DFT results

Ta3NbO10 in Amm2, point defect V_Ta^{0} (site 1 of 3), 28-atom cell | PBE | total magnetic moment per cell: 5 Bohr magnetons
CdZn5O6 in R3, point defect V_Zn^{0} (site 3 of 3), 24-atom cell | PBEsol+D3(BJ) (remark: doubtful: the moment doesn't fit the electron count, so bands are partly filled on this k-mesh) | total magnetic moment per cell: 1.743 Bohr magnetons | maximum spin magnetic moment on a single atom: 0.354 Bohr magnetons